Computed values

When ScTa2Ru3 [P4/mmm] is calculated with LAK, the average DOS within approximately ±0.2 eV of the Fermi level is 0.609 states/eV per atom. We ran HSE06 on Rh2PtAl3 [P4/mmm, no. 123] (keeping the Rh2CuAl3 lattice) and found that its average DOS within approximately ±0.2 eV of the Fermi level is 0.320 states/eV per atom. We ran PBEsol on NaCl-type LaO (+3% biaxial strain in (001), no Poisson relaxation) and found that its average DOS within approximately ±0.2 eV of the Fermi level is 0.537 states/eV per atom, its average electron speed at the Fermi level is 6.648 10⁵ m/s, its direction-averaged ωp is 6.402 eV, its intraband plasma frequency ωp (E ∥ ab) is 6.358 eV, its c-axis Drude plasma frequency is 6.489 eV and its ρ × λ (directional average) is 8.906 10⁻¹⁶ Ω m². We ran r²SCAN on Ru2AuGa4 [I4/mmm, no. 139] and found that its average DOS within approximately ±0.2 eV of the Fermi level is 0.480 states/eV per atom. We ran AM05 on SrZn [Cmcm] (on the lattice of SrAl) and found that its average DOS within approximately ±0.2 eV of the Fermi level is 0.930 states/eV per atom and its average electron speed at the Fermi level is 3.675 10⁵ m/s. We ran PBEsol on SrInGe [C2/m, no. 12] and found that its average DOS within approximately ±0.2 eV of the Fermi level is 0.266 states/eV per atom, its Hill shear modulus is 23.80 GPa, its Hill-averaged Young's modulus is 60.47 GPa, its direction-averaged ωp is 3.258 eV, its ρ × λ (directional average) is 32.88 10⁻¹⁶ Ω m² and its isotropic Poisson ratio (VRH) is 0.271. We ran SCAN on Hf2CrN3 [Immm, no. 71] and found that its average DOS within approximately ±0.2 eV of the Fermi level is 0.244 states/eV per atom, its spin polarisation in the vicinity of the Fermi level is -14.77 % and its largest on-site spin moment is 2.844 μ_B. When Y2AlSi3 [Imm2, no. 44] is calculated with HISS, the average DOS within approximately ±0.2 eV of the Fermi level is 0.349 states/eV per atom. When IrAl7 [Pmmm, no. 47] is calculated with GAM, the average DOS within approximately ±0.2 eV of the Fermi level is 0.298 states/eV per atom. We ran HSE03 on L12 ZrRh3 [Pm-3m, no. 221] (under biaxial strain of +3.6% in the (111) plane) and found that its average DOS within approximately ±0.2 eV of the Fermi level is 0.662 states/eV per atom, its average electron speed at the Fermi level is 5.500 10⁵ m/s, its E_strained − E_unstrained is 52.00 meV atom⁻¹ and its mean biaxial stress (tension positive) is 14.21 GPa. We ran r²SCAN on Ta2Nb2CN [P3m1] and found that its average DOS within approximately ±0.2 eV of the Fermi level is 0.381 states/eV per atom, its direction-averaged ωp is 5.243 eV, its intraband plasma frequency ωp (E ∥ ab) is 4.984 eV, its c-axis Drude plasma frequency is 5.726 eV, its ρ × λ (directional average) is 11.26 10⁻¹⁶ Ω m² and its in-plane ρλ product is 12.16 10⁻¹⁶ Ω m². When La2C [P-3m1] (on the lattice of Y2C) is calculated with r²SCAN-L, the average DOS within approximately ±0.2 eV of the Fermi level is 0.506 states/eV per atom and the average electron speed at the Fermi level is 2.705 10⁵ m/s. When Nb6IrAl [Pm-3, no. 200] is calculated with r²SCAN, the average DOS within approximately ±0.2 eV of the Fermi level is 0.822 states/eV per atom. When AgCu [Amm2] is calculated with LDA, the average DOS within approximately ±0.2 eV of the Fermi level is 0.325 states/eV per atom. We ran MS2 on Sc2RuIn [P4/mmm, no. 123] (under 1.5 GPa) and found that its average DOS within approximately ±0.2 eV of the Fermi level is 0.342 states/eV per atom and its average electron speed at the Fermi level is 5.717 10⁵ m/s. When TiSnTaS6 [P3m1, no. 156] is calculated with rVV10, the average DOS within approximately ±0.2 eV of the Fermi level is 0.339 states/eV per atom.